First-principles data

vdW-DF-C09 run on La6SiC2I6 [C2/m, no. 12] (remark: doubtful) finished: reciprocal of the direction-averaged inverse hole effective mass = 1.622 m₀
PBEsol+D3(BJ) run on Kr [Im-3m, no. 229] finished: energy with respect to the hexagonal close-packed structure = 3.76 meV per atom